Calculated properties

## α-cristobalite SiO2(101) with 4.9 single silanols per nm², reaction O-WF5* + BEt3 → O-WEtF4* + BEt2F (ligand swap with a co-reactant; following O-H* + WF6 → O-WF5* + HF; the grafted W is bonded to one O of the surface), 1.63 nm² cell
rev-vdW-DF2//r2SCAN+rVV10 results
remark: not checked against measurements
activation barrier (from the adsorbed state): 1.31 eV
transition-state energy (relative to the separated reactants): 0.83 eV
reverse barrier (from the adsorbed products): 0.98 eV
overall barrier (largest rise from any state to a later one, desorption included): 1.31 eV

## pair of neutral Co and Os atoms in vacuum, lowest state found, positive when the dipole vector (− to +) points toward Os
scalar-relativistic r2SCAN results
dipole moment (1.4 Å apart): -0.14 D
dipole moment (1.5 Å apart): 0.65 D
dipole moment (1.6 Å apart): 0.32 D
dipole moment (1.8 Å apart): -0.39 D
dipole moment (2 Å apart): -1.09 D

## B3-type Al0.83Sc0.17N with La at 8.33% cation-site occupancy, no applied stress, one SQS realization with cell contents Al36Sc8La4N48
r2SCAN+rVV10 results
volume per cation site: 23.43 Å³

## Cl-terminated (-111) surface of monoclinic HfO2 with 9.2 Cl atoms per nm², reaction Hf(OCH3)2* + Cl* + CH3OH(g) → Hf(OCH3)3* + HCl(g) at a top Hf atom (originally bonded to 4 O and 3 Cl), 1.31 nm² slab cell
r2SCAN+rVV10 results
remark: not checked against measurements; includes the strain of a crowded layer; may include a rearrangement of the surface
reaction energy of the ligand's uptake: -0.28 eV

## CH3C(O)CC(CH3)O/NiAl(110) with mixed Al/Ni termination
rev-vdW-DF2 results
net Bader charge on the adsorbate: -1.32 e
work function change on adsorption (one adsorbate per 0.94 nm²): -0.93 eV
highest harmonic wavenumber of the adsorbate: 3078 cm-1

## InGaZnO4 (amorphous, quench rate = 270 K/ps), O atom (bonded to 2 Ga and 1 Zn; 3.53 Å from the defect) at an O vacancy (charge 0; the missing O was bonded to 1 In and 3 Zn; nearest metals In at 1.4 Å, Zn at 1.7 Å, Zn at 2.1 Å, Zn at 2.4 Å and Ga at 3.7 Å)
HSE06 on r2SCAN geometries results
remark: such values missed their lab check; a learned potential made the glass
quadrupole coupling C_Q of ¹⁷O: 5.80 MHz

## Ru(0001) slab with an ordered (2×2) overlayer of O adatoms in threefold hcp positions (¼ monolayer), surface Ru atom (bonded to 9 Ru, and to Cl of the adsorbate; 1.2 Å below the adsorbate-free surface's top heavy atom) beside intact adsorbed AlCl3, at a coverage of 0.99/nm²
PBEsol ΔSCF on r2SCAN+rVV10 geometries results
remark: its lab check passed, but had no case like this
core-level Ru 3d5/2 binding energy (from the Fermi level, calibrated to one measured line): 279.71 eV
core-level Ru 3d5/2 binding-energy shift (relative to the substrate's own line): -0.28 eV

## a-Al2O3 with an OH site density of 7.2 sites/nm², isopropoxodimethylaluminium adsorbed, in-plane cell area 1.11 nm²
rev-vdW-DF2//r2SCAN+rVV10 results
remark: not checked against measurements; includes a surface proton's move; one patch of a glass that a learned potential made; the slab has a lower form
molecular adsorption energy (negative if bound): -2.31 eV